Computed values

| crystal | space group | case | method | remark | ΔE with respect to the FM-initialized state [meV per V atom] |
|---|---|---|---|---|---|
| SbVS₄ | No. 187 | without spin polarization | DFT-r2SCAN | doubtful: it includes the strain energy of another functional's geometry | 214.3 |